First-principles data

* CoSi2(111) (bare, Si-Co-Si termination), C atom (bonded to 3 H and Al; one of 2 alike) of intact adsorbed AlMe3, coverage 0.91 per nm²: r²SCAN ΔSCF on r²SCAN+rVV10 geometries (remark: its lab check passed, but had no case like this; at best metastable, as a reacted form is lower) core-level C 1s binding energy (from the Fermi level, calibrated to one measured line) 282.75 eV
* amorphous oxide of In and Zn in the atomic ratio 1:3, O atom (of a hydroxyl; neighbours Zn at 2.16 Å (which has 4 O), In at 2.25 Å (5 O), Zn at 2.26 Å (5 O); H at 0.974 Å; 0.97 Å from the defect) at interstitial H (charge +1; as a hydroxyl; nearest metals Zn at 2.2 Å, Zn at 2.3 Å, In at 2.7 Å, In at 2.8 Å and Zn at 2.9 Å), 1 eV broadening, energy scale calibrated to ZnO's measured peak: r²SCAN with a full core hole (remark: such values missed their lab check; a learned potential made the glass) onset of the O K-edge absorption (where the cross-section reaches 0.25 Mb) 533.22 eV, centroid of the O K-edge absorption (over 528 to 548 eV) 538.80 eV, peak energy of the O K-edge absorption (the only peak) 535.8 eV
* dissociative (e,2e) reaction of gas-phase TeF4 leading to neutral TeF3 and the F⁺ ion: B2GP-PLYP-D3(BJ)//ωB97X-D3(BJ) (remark: not checked against measurements) thermochemical threshold energy at 0 K 21.67 eV
* α-Al2O3 (space group R-3c), N on O's site next to N on O's site, charge +2, spin 1, about C1 symmetry, nucleus: Al with 5 O at 1.83 to 1.98 Å and 1 N at 2.12 Å, 2.9 Å from the atom with the most spin: HSE06 quadrupole coupling eQVzz/h of ²⁷Al 5.09 MHz, field-gradient asymmetry η 0.49, net spin on the atom (in its Voronoi cell) 0.034 electrons, net s spin on the atom (in its PAW sphere) 0.004 electrons, net p spin on the atom (in its PAW sphere) 0.010 electrons, net d spin on the atom (in its PAW sphere) 0.007 electrons
* diffusion of the Ti vacancy along the coincidence interface of C54 TiSi2(001) with Ru(0001), matched at 1:3 surface cells, rotated by 29.9°, Ru strained by 2% and 1.4%, with a the shortest axis and c the longest: PBEsol (remark: the same calculation in r2SCAN missed its lab check; an idealized interface) segregation energy from the same defect in bulk TiSi2 (negative if bound) -1.10 eV
* dissociation of adsorbed CH3CCH2 into CH3CCH* and H* on Al-terminated θ-CuAl2(001): harmonic transition-state theory on optB88-vdW//rev-vdW-DF2 (remark: the same calculation in rev-vdW-DF2 missed its lab check on barriers) log10 of the forward rate constant in s⁻¹ (200 °C) 3.2, log10 of the forward rate constant in s⁻¹ (300 °C) 5.0, log10 of the forward rate constant in s⁻¹ (400 °C) 6.3, log10 of the backward rate constant in s⁻¹ (300 °C, per site at unit coverages) 7.6
* EtOH adsorbed on Si(110), with one H on each top Si atom, coverage 0.80 per nm², intact: RPBE-D3//r²SCAN+rVV10 (remark: not checked against measurements) adsorption energy (negative if bound) -0.24 eV
* amorphous SiO2 with 4.1 OH/nm², band of the antisymmetric Si-O stretch of O bonded to two Si (one mode per cell) at the reacting site after the step O-H* + SiH2I2 → O-SiH2I* + HI, 1.5 nm² cell: rev-vdW-DF2 (remark: one small patch, and a learned potential made the glass; the product may have lower forms) mean length of the stretching bonds 1.631 Å